First-principles data

Compound & Case & Functional & Remark & Result \\
\hline
amorphous SiO2 with 4.1 OH per nm² & etch step (*O)3SiCl + Cl2(g) → (*O)2SiCl2 + *OCl (Cl2 breaking the Si-O back bond), at the Si that starts bonded to O at 1.61, O at 1.63, O at 1.64 and Cl at 2.01 Å, whose 1.64 Å bond breaks, 1.45 nm² cell & r2SCAN+rVV10 & one patch of a glass that a learned potential made; one site of one small amorphous model; the surface is metastable, as it has a lower form; charges from the smooth valence density & total QTAIM charge of the gas-derived atoms with the reaction products adsorbed -0.50 e \\
low-density amorphous InGaZnO4 (5.24 g/cm³) & O atom (neighbours Ga at 1.83 Å (which has 4 O), In at 2.09 Å (5 O), In at 2.19 Å (5 O)), defect-free, quenched sample 4 & HSE06 ΔSCF on r2SCAN geometries & not checked against measurements; a learned potential made the glass & oxygen 1s core-level binding energy minus its mean value in the film without defects -0.04 eV \\